DFT results

Formula & System & Method & Remark & log10 of the net turnover frequency in s⁻¹ at 150 °C, neglecting competing reactions & log10 of the net turnover frequency in s⁻¹ at 250 °C, neglecting competing reactions & log10 of the net turnover frequency in s⁻¹ at 350 °C, neglecting competing reactions & log10 of the net turnover frequency in s⁻¹ at 450 °C, neglecting competing reactions \\
\hline
hydroxylated monoclinic HfO2(-111), with 2.3 terminal OH and 2.3 bridging OH per nm² & reaction C4H9S* → C4H8 + S* + H* at a full inhibitor layer of butanethiol (bound by BuSH + OH* → C4H9S* + H2O; 3.8 per nm²), 1.31 nm² cell & transition-state theory on ωB97M-V//r²SCAN+rVV10 & r2SCAN+rVV10 missed its lab check on layers' densities and losses; the loss may only thin the layer; with estimated vibrations & -22.3 & -15.5 & -10.9 & -7.6 \\